Within DFT (r2SCAN), the (110) surface of NiSi64 (P-43m) (ending in 16 Si over 16 Si and 16 Si, from the bulk band edges) is found to have an ionization potential of 5.29 eV.
Within hybrid DFT (HSE06), the La₃AlCrS₇(001) surface (P2₁) (terminated by S over S and La, from the bulk band edges) is found to have an ionization potential of 5.46 eV.
Within DFT (r2SCAN), the GdAlO₃(001) surface (Imma) (terminated by a half-occupied layer of O over O, from the bulk band edges) is found to have an ionization potential of 7.19 eV.
Within DFT (r2SCAN), the (010) surface of Rb3VO(CO3)(O2)2 (Cm) (ending in Rb over O, from the bulk band edges) is found to have an ionization potential of 4.08 eV.
Within hybrid DFT (HSE06), the Rb₂HgO₂(110) surface (I4/mmm) (terminated by Rb₂HgO₂ over Rb₂HgO₂, from the bulk band edges) is found to have an ionization potential of 4.85 eV.
Within DFT (r2SCAN), the Ca₃Ge₂P₄(100) surface (P2₁/c) (terminated by Ca (out of CaGe) over a half-occupied layer of P, Ge, 2 Ca, Ge (out of CaGe) and P, from the bulk band edges) is found to have an ionization potential of 2.01 eV.
Within r²SCAN+rVV10, the Rb₂TeSe₂(110) surface (Cmc2₁) (terminated by Rb over Se and Te, from the bulk band edges) is found to have an ionization potential of 4.08 eV.
Within DFT (r2SCAN), the LaGaTiO₅(110) surface (C2/c) (terminated by O over LaGaO, from the bulk band edges) is found to have an ionization potential of 5.83 eV.
the chalcopyrite BeGeP₂(101) surface (terminated by a half-occupied layer of P over Be, from the bulk band edges) was studied in DFT (r2SCAN), where its ionization potential equals 5.05 eV.
The (010) surface of Zn3BeO4 (Pmn21) (ending in Zn2O2 over BeO, from the bulk band edges) was studied in hybrid DFT (HSE06), where its ionization potential equals 7.05 eV.
Within hybrid DFT (HSE06), the (111) surface of RuGa3 (P42/mnm) (ending in Ga over 2 Ga, from the bulk band edges) is found to have an ionization potential of 4.74 eV.
Within hybrid DFT (HSE06), the Mg(ClO₄)₂·2H₂O(201̄) surface (C2/m) (terminated by 2 H over O, from the bulk band edges) is found to have an ionization potential of 9.07 eV.
Within r²SCAN+U, the NiP₂O₆(111̄) surface (C2/c) (terminated by O over Ni (out of NiO), O, PO, O, O, O, PO, P (out of PO) and O, from the bulk band edges) is found to have an ionization potential of 9.13 eV.
Within r²SCAN+U, the BaGdFe₂O₅(001) surface (Pmma) (terminated by a half-occupied layer of Ba₂O₂ over Fe, from the bulk band edges) is found to have an ionization potential of 1.95 eV.
Within hybrid DFT (HSE06), the β-ZrMo₂O₈(001) surface (terminated by O over O and O, from the bulk band edges) is found to have an ionization potential of 9.16 eV.
the Mg₂NiO₃(101̄) surface (C2/m) (terminated by Mg₂NiO₃ over Mg₂NiO₃, from the bulk band edges) was studied in hybrid DFT (HSE06), where its ionization potential equals 5.74 eV.
The (001) surface of KNa2P3O9 (P-1) (ending in O over 2 O, from the bulk band edges) was studied in DFT (r2SCAN), where its ionization potential equals 7.00 eV.
Within hybrid DFT (HSE06), the Sr₃Ti₂VO₉(100) surface (C2/m) (terminated by a half-occupied layer of O over SrTi, from the bulk band edges) is found to have an ionization potential of 6.55 eV.
the LiReO₄(010) surface (P1̄) (terminated by a half-occupied layer of O over LiO (out of Li₂ReO₂), Re, O and O, from the bulk band edges) was studied in DFT (r2SCAN), where its ionization potential equals 8.48 eV.
Within DFT (r2SCAN), the (01-12) surface of Co3InSnS2 (R-3m) (ending in S over 2 Co, from the bulk band edges) is found to have an ionization potential of 5.32 eV.
Within r²SCAN+rVV10, the (001) surface of SrSnF4 (P4/nmm) (ending in Sn over 2 F, from the bulk band edges) is found to have an ionization potential of 5.92 eV.
Within r²SCAN+rVV10, the (001) surface of CuGa2AsTe2 (I-4m2) (ending in half a plane of Cu over Te, from the bulk band edges) is found to have an ionization potential of 4.48 eV.
Within hybrid DFT (HSE06), the In₂V₂O₇(110) surface (Cm) (terminated by O over V, from the bulk band edges) is found to have an ionization potential of 6.21 eV.
the NaTb(SO₄)₂·H₂O(101̄0) surface (P3₁21) (terminated by O over 3 O, from the bulk band edges) was studied in hybrid DFT (HSE06) (remark: 4f levels left out), where its ionization potential equals 8.93 eV.
Within DFT (r2SCAN), the LaPO₄(101̄0) surface (P6₂22) (terminated by 2 O over LaP, from the bulk band edges) is found to have an ionization potential of 7.54 eV.
Within hybrid DFT (HSE06), the Ag₂In₂Te₃S(001) surface (C2) (terminated by a half-occupied layer of Te over Ag, from the bulk band edges) is found to have an ionization potential of 5.80 eV.
Within r²SCAN+U, the 1:2 ordered perovskite Ba₃NiNb₂O₉(0001) surface (terminated by a half-occupied layer of Ni over BaO₃, from the bulk band edges) is found to have an ionization potential of 4.63 eV.
Within hybrid DFT (HSE06), the Y₄C₃(100) surface (I4̄3d) (terminated by a half-occupied layer of C over 2 Y, from the bulk band edges) is found to have an ionization potential of 3.37 eV.
Within r²SCAN+rVV10, the Sr₈Bi₄OF₂(101) surface (I4/mmm) (terminated by SrO over Sr, from the bulk band edges) is found to have an ionization potential of 2.55 eV.
Within hybrid DFT (HSE06), the (021) surface of Sr4Fe4O11 (Cmmm) (ending in Sr4O4 over O, from the bulk band edges) is found to have an ionization potential of 3.90 eV.
The (103) surface of Ca3Fe2O5Cl2 (I4/mmm) (ending in half a plane of Ca over Cl, from the bulk band edges) was studied in hybrid DFT (HSE06), where its ionization potential equals 5.96 eV.
The (111) surface of CrO (Cccm) (ending in O over 2 Cr, from the bulk band edges) was studied in r²SCAN+U, where its ionization potential equals 4.73 eV.